Computed values

According to HSE06 on r²SCAN geometries, a Ga atom (bonded to 5 O at 1.90 to 2.06 Å) in amorphous multicomponent oxide with In, Ga and Zn cations in a mole ratio of 2:3:1 (pristine structure from quench run 6) (remark: such values missed their lab check; a learned potential made the glass) has a ⁷¹Ga quadrupole coupling constant (C_Q) of 13.0 MHz.
At the HSE06 on r²SCAN geometries level, a Ga atom (bonded to 4 O at 1.85 to 1.89 Å) in amorphous Ga-Zn mixed oxide with a molar Ga-to-Zn ratio of 2:1 (pristine structure from quench run 8) (remark: such values missed their lab check; a learned potential made the glass) shows a ⁷¹Ga quadrupole coupling constant (C_Q) of 13.9 MHz.
At the HSE06 on r²SCAN geometries level, a Ga atom (bonded to 4 O; to 5 O without the defect; 3.31 Å from the defect) at an O vacancy with one H 2.3 Å away (charge -1; as H on metal; the missing O was bonded to 1 In and 3 Ga; the metals nearest to the vacant site are Ga at 1.6 Å, Ga at 1.7 Å, Ga at 2.3 Å, In at 2.7 Å and Ga at 3.3 Å) in amorphous In-Ga mixed oxide with a molar In-to-Ga ratio of 1:2 (remark: such values missed their lab check; a learned potential made the glass; metals trap two of the electrons, and in HSE06 such forms are almost never as stable as charge +1) shows a ⁷¹Ga quadrupole coupling constant (C_Q) of -14.7 MHz.
According to LAK on r²SCAN geometries, a Ga atom (bonded to 4 O; 2.84 Å from the defect) at an O vacancy (charge +2; the missing O was bonded to 3 Ga; nearest metals Ga at 2.4 Å, Ga at 2.7 Å, Ga at 2.8 Å, Ga at 3.0 Å and Ga at 3.0 Å) in amorphous Ga2O3 (remark: such values missed their lab check; a learned potential made the glass) has a ⁷¹Ga quadrupole coupling constant (C_Q) of 22.3 MHz.
According to DFT-r2SCAN, a Ga atom (bonded to 4 O; 3.55 Å from the defect) (the higher in coupling of 2 such) at interstitial H (charge +1; as a hydroxyl; nearest metals Zn at 2.4 Å, In at 2.5 Å, Zn at 2.6 Å, Ga at 2.8 Å and Zn at 3.5 Å) in amorphous In-Ga-Zn oxide (In:Ga:Zn = 1:3:2) (remark: such values missed their lab check; a learned potential made the glass) has a ⁷¹Ga quadrupole coupling constant (C_Q) of 11.1 MHz and an asymmetry parameter η of the electric field gradient tensor of 0.82.
At the LAK on r²SCAN geometries level, a Ga atom (bonded to 4 O; 3.85 Å from the defect) at interstitial H (charge -1; as a hydroxyl; nearest metals Ga at 2.3 Å, Ga at 2.6 Å, Zn at 2.6 Å, Ga at 2.7 Å and In at 2.9 Å) in amorphous multicomponent oxide with In, Ga and Zn cations in a mole ratio of 3:2:1 (remark: such values missed their lab check; a learned potential made the glass; it may ionize in a larger cell; metals trap two of the electrons, and in HSE06 such forms are almost never as stable as charge +1) shows a ⁷¹Ga quadrupole coupling constant (C_Q) of 11.7 MHz.
At the HSE06 on r²SCAN geometries level, a Ga atom (with a share of the trapped electrons; neighbours O at 1.84, 1.91 and 1.97 Å; nearest metal Ga at 2.43 Å; 1.39 Å from the defect) at an O vacancy with one H 2.9 Å away (charge -1; as H on metal; the missing O was bonded to 4 Ga; the metals nearest to the vacant site are Ga at 1.4 Å, Ga at 1.5 Å, Ga at 2.4 Å, Ga at 3.5 Å and Ga at 3.8 Å) in amorphous In-Ga mixed oxide with a molar In-to-Ga ratio of 1:5 (remark: such values missed their lab check; a learned potential made the glass; metals trap two of the electrons, and in HSE06 such forms are almost never as stable as charge +1; the sign means little, as η is near 1) shows a ⁷¹Ga quadrupole coupling constant (C_Q) of -25.1 MHz and an asymmetry parameter η of the electric field gradient tensor of 0.91.
At the LAK on r²SCAN geometries level, a Ga atom (neighbours O at 1.87, 1.90 and 1.92 Å; H at 1.57 Å; nearest metal Zn at 3.00 Å; 1.57 Å from the defect) at an O vacancy holding one H (charge +1; as H on metal; the missing O was bonded to 2 Ga and 1 Zn; nearest metals Ga at 1.6 Å, Zn at 2.6 Å, Ga at 2.7 Å, Ga at 2.9 Å and Ga at 3.1 Å) in amorphous multicomponent oxide with In, Ga and Zn cations in a mole ratio of 1:2:1 (remark: such values missed their lab check; a learned potential made the glass) shows a ⁷¹Ga quadrupole coupling constant (C_Q) of 28.9 MHz and an asymmetry parameter η of the electric field gradient tensor of 0.71.
According to LAK on r²SCAN geometries, a Ga atom (with a share of the trapped electrons; neighbours O at 1.84, 1.92 and 1.95 Å; nearest metal Ga at 2.47 Å; 1.65 Å from the defect) at an O vacancy with one H 2.8 Å away (charge -1; as H on metal; the missing O was bonded to 3 Ga; the metals nearest to the vacant site are Ga at 1.5 Å, Ga at 1.6 Å, Ga at 2.3 Å, Ga at 2.9 Å and Ga at 3.1 Å) in amorphous Ga-Zn mixed oxide with a molar Ga-to-Zn ratio of 5:1 (remark: such values missed their lab check; a learned potential made the glass; metals trap two of the electrons) has a ⁷¹Ga quadrupole coupling constant (C_Q) of -27.6 MHz and an asymmetry parameter η of the electric field gradient tensor of 0.39.
At the DFT-r2SCAN level, a Ga atom (bonded to 4 O; 3.16 Å from the defect) at an O vacancy holding one H (charge -1; as H on metal; the missing O was bonded to 2 Ga and 1 Zn; nearest metals Ga at 1.9 Å, Zn at 2.1 Å, Ga at 2.6 Å, Zn at 3.0 Å and Zn at 3.1 Å) in amorphous Ga-Zn mixed oxide with a molar Ga-to-Zn ratio of 1:1 (remark: such values missed their lab check; a learned potential made the glass; metals trap two of the electrons) shows a ⁷¹Ga quadrupole coupling constant (C_Q) of 17.8 MHz and an asymmetry parameter η of the electric field gradient tensor of 0.26.
At the HSE06 on r²SCAN geometries level, a Ga atom (bonded to 4 O; 2.99 Å from the defect) at an O vacancy (charge +2; the missing O was bonded to 1 In and 2 Ga; nearest metals Ga at 2.0 Å, In at 2.1 Å, In at 2.8 Å, Ga at 3.0 Å and Ga at 3.1 Å) in amorphous InGaZnO4 cooled from the melt at 270 K/ps (remark: such values missed their lab check; a learned potential made the glass; the sign means little, as η is near 1) shows a ⁷¹Ga quadrupole coupling constant (C_Q) of 19.2 MHz.
According to HSE06 on r²SCAN geometries, a Ga atom (bonded to 5 O; 2.69 Å from the defect) at an O vacancy holding one H (charge +1; as H on metal; the missing O was bonded to 3 In; nearest metals In at 2.1 Å, In at 2.2 Å, In at 2.6 Å, Ga at 2.7 Å and Ga at 3.2 Å) in amorphous multicomponent oxide with In, Ga and Zn cations in a mole ratio of 2:1:3 (remark: such values missed their lab check; a learned potential made the glass) has a ⁷¹Ga quadrupole coupling constant (C_Q) of 18.5 MHz.
According to LAK on r²SCAN geometries, a Ga atom (bonded to 5 O; 2.74 Å from the defect) at interstitial H (charge +1; as a hydroxyl; nearest metals In at 2.5 Å, In at 2.7 Å, Ga at 2.7 Å, In at 2.7 Å and In at 2.9 Å) in amorphous In-Ga oxide (In:Ga = 2:1) (remark: such values missed their lab check; a learned potential made the glass) has a ⁷¹Ga quadrupole coupling constant (C_Q) of -11.4 MHz.
According to HSE06 on r²SCAN geometries, a Ga atom (bonded to 4 O; 3.96 Å from the defect) at an O vacancy (charge 0; the missing O was bonded to 2 Ga and 1 Zn; nearest metals Ga at 1.5 Å, Ga at 1.6 Å, Zn at 2.7 Å, Ga at 3.0 Å and Ga at 3.5 Å) in amorphous multicomponent oxide with In, Ga and Zn cations in a mole ratio of 1:4:1 (remark: such values missed their lab check; a learned potential made the glass) has a ⁷¹Ga quadrupole coupling constant (C_Q) of 15.9 MHz.
At the HSE06 on r²SCAN geometries level, a Ga atom (bonded to 4 O; 3.71 Å from the defect) at interstitial H (charge -1; as a hydroxyl; nearest metals Zn at 2.5 Å, Zn at 2.5 Å, Zn at 2.8 Å, Zn at 2.9 Å and Ga at 3.0 Å) in amorphous Ga-Zn mixed oxide with a molar Ga-to-Zn ratio of 1:5 (remark: such values missed their lab check; a learned potential made the glass; metals trap two of the electrons, and in HSE06 such forms are almost never as stable as charge +1; includes a lasting rearrangement of the glass) shows a ⁷¹Ga quadrupole coupling constant (C_Q) of -14.9 MHz.
At the LAK on r²SCAN geometries level, a Ga atom (bonded to 4 O; 2.71 Å from the defect) at an O vacancy (charge +2; the missing O was bonded to 2 Ga and 1 Zn; nearest metals Ga at 1.8 Å, Zn at 1.9 Å, Ga at 2.7 Å, Ga at 2.7 Å and Ga at 3.4 Å) in amorphous multicomponent oxide with In, Ga and Zn cations in a mole ratio of 2:1:1 (remark: such values missed their lab check; a learned potential made the glass) shows a ⁷¹Ga quadrupole coupling constant (C_Q) of 21.0 MHz.
At the LAK on r²SCAN geometries level, a Ga atom (neighbours O at 1.82, 1.82, 1.90 and 1.95 Å; nearest metal Ga at 2.79 Å; 1.64 Å from the defect) at an O vacancy (charge +2; the missing O was bonded to 2 In, 1 Ga and 1 Zn; nearest metals Ga at 1.6 Å, Zn at 1.9 Å, In at 2.5 Å, In at 2.7 Å and In at 3.3 Å) in amorphous In-Ga-Zn oxide (In:Ga:Zn = 2:1:2) (remark: such values missed their lab check; a learned potential made the glass; includes a lasting rearrangement of the glass) shows a ⁷¹Ga quadrupole coupling constant (C_Q) of -19.7 MHz and an asymmetry parameter η of the electric field gradient tensor of 0.77.